Computed values

GFN1-xTB (tight binding) gives zirconium nickel silicide (ZrNi<sub>6</sub>Si<sub>6</sub>) (space group #191) (-0.75% uniaxial strain parallel to [0001]) an energy relative to the unstrained cell of 0.320 meV/atom and a uniaxial stress, positive in tension of -1.435 GPa.
DFT (PBEsol) gives O<sub>2</sub>Si (space group #64) (ε = +1.5% along [010], all other strain components zero) an energy relative to the unstrained cell of 0.731 meV/atom and a uniaxial stress, positive in tension of 1.003 GPa.
PET-OMat-S (machine-learned potential) predicts that intermetallic W<sub>4</sub>Cr (space group #166) (under biaxial strain of -3% in the (11-20) plane, other dimensions fixed) has an energy relative to the unstrained cell of 59.93 meV/atom and a mean in-plane stress, positive in tension of -22.64 GPa.
SevenNet-l3i5+D3(BJ) (machine-learned potential) predicts that gallium aluminum nitride (GaAl<sub>6</sub>N<sub>7</sub>) (space group #160) ((0001) biaxial strain, ε = +0.5%) has an energy relative to the unstrained cell of 0.795 meV/atom and a mean in-plane stress, positive in tension of 2.382 GPa.
PBE+D3(BJ) gives HfZrSe4 (space group C2/m) (+6.75% shear strain between [010] and [001]) an energy relative to the unstrained cell of 15.85 meV/atom and a shear stress of 3.027 GPa.
MACE-MPA-0+D3(BJ) (machine-learned potential) gives Al<sub>2</sub>NP (space group #160) (strained +2.25% in shear between [0001] and [1-100]) an energy relative to the unstrained cell of 1.201 meV/atom and a shear stress of 1.159 GPa.
DFT-LDA gives platinum sulfide (PtS<sub>2</sub>) (space group #164) ((0001) biaxial strain, ε = +1%) an energy relative to the unstrained cell of 2.578 meV/atom and a mean in-plane stress, positive in tension of 2.460 GPa.
MACE-MPA-0 (machine-learned potential) predicts that zinc indium aluminum oxide (Zn<sub>2</sub>InAl<sub>3</sub>O<sub>8</sub>) (space group #166) (strained +1.2% in shear between [1-100] and [0001]) has an energy relative to the unstrained cell of 0.346 meV/atom and a shear stress of 0.868 GPa.